crystal & space group & method & theoretical band gap [eV] \\
\hline
lithium tetrabromopalladate(II) & C2/m, monoclinic & r²SCAN+rVV10 & 0.70 \\
VMg$_6$O$_8$ & Fm$\bar{3}$m, cubic & DFT-HSE06 & 2.95 \\